Calculated properties

Ga3AlN3As (Pm); GGA-PBEsol; density of states within about 0.2 eV of the Fermi level 0.062 states/eV per atom
LaTaN2O (Fmmm), (001) plane strained biaxially by +1.5%; r²SCAN; mean electron effective mass 0.38 m_e
UCdO4 (R-3m), +3% biaxial strain in the (0001) plane; HSE06; theoretical band gap 3.5 eV
InBi (P4/nmm); GGA-PBEsol (remark: doubtful: it relaxed to a cell whose proportions differ from the given one's by over 8%); density of states within about 0.2 eV of the Fermi level 0.286 states/eV per atom; mean Fermi velocity 6.658 10⁵ m/s